Computed values

PET-MAD-S 1.6 (machine-learned potential) predicts that a (11-20)-oriented surface of RbLiPbCl6 (rubidium lithium lead chloride) (P312) (t_film = 6.6 Å) has a surface energy γ of 0.11 J/m2.

HSE gives the (10-10) surface of WPt5 (R32) (6.9 Å film) (remark: doubtful: it includes the strain energy of another functional's geometry) a surface energy γ of 2.24 J/m2.

r2SCAN+rVV10 predicts that a (101)-oriented surface of CoNbGe2 (cobalt niobium germanide) (P4/nmm) (t_film = 13.5 Å) has a surface energy γ of 2.09 J/m2.

HSE12s gives the (101) surface of Ta5Cu4Ge4 (I4/m) (10.3 Å film) (remark: doubtful: it includes the strain energy of another functional's geometry) a surface energy γ of 2.39 J/m2.

PET-OMat-S (machine-learned potential) predicts that a (101)-oriented surface of Ta-Fe-Pt compound Ta4FePt (P4/mcc) (t_film = 5.9 Å) has a surface energy γ of 2.46 J/m2.

r²SCAN gives a (10-10)-oriented surface of Rh-Cu compound RhCu5 (R32) (t_film = 5.1 Å) a surface energy γ of 1.94 J/m2.

GAM gives a (10-10)-oriented surface of K-Sr-Bi compound KSrBi (P6_3/mmc) (t_film = 20.4 Å) (remark: doubtful: it includes the strain energy of another functional's geometry) a surface energy γ of 0.60 J/m2.

HSE gives a (10-10)-oriented surface of Ca-Zn-Sn compound Ca4Zn3Sn (R-3m) (t_film = 4.5 Å) (remark: doubtful: it includes the strain energy of another functional's geometry) a surface energy γ of 0.74 J/m2.

r²SCAN gives a (100)-oriented surface of Ba2 Hf1 S2 Se2 (I4/mmm) (t_film = 7.4 Å) a surface energy γ of 0.62 J/m2.

r2SCAN+D3(BJ) gives the (010) surface of SrYAgSTe2 (Cmcm) (7.1 Å film) (remark: doubtful: it includes the strain energy of another functional's geometry) a surface energy γ of 0.67 J/m2.

GGA-PBEsol gives the (110) surface of TiNiSb (F-43m) (8.3 Å film) a surface energy γ of 1.27 J/m2.

PET-OMAD-S (machine-learned potential) gives a (101)-oriented surface of Sr-Pd-Ga compound Sr2PdGa10 (I4/mmm) (t_film = 4.3 Å) a surface energy γ of 0.82 J/m2.

GGA-PBEsol predicts that the (100) surface of In3Al2PAs4 (Imm2) (8.3 Å film) has a surface energy γ of 0.65 J/m2.

GGA-PBEsol predicts that a (11-20)-oriented surface of O6 Pb1 Ru1 Te1 (P312) (t_film = 10.5 Å) has a surface energy γ of 0.55 J/m2.

r²SCAN gives a (100)-oriented surface of Ru2AlP (ruthenium aluminum phosphide) (Cmcm) (t_film = 7.7 Å) a surface energy γ of 2.12 J/m2.

mBEEF gives a (100)-oriented surface of Co-Ni compound Co3Ni (Pmmn) (t_film = 6.0 Å) (remark: doubtful: it includes the strain energy of another functional's geometry) a surface energy γ of 1.99 J/m2.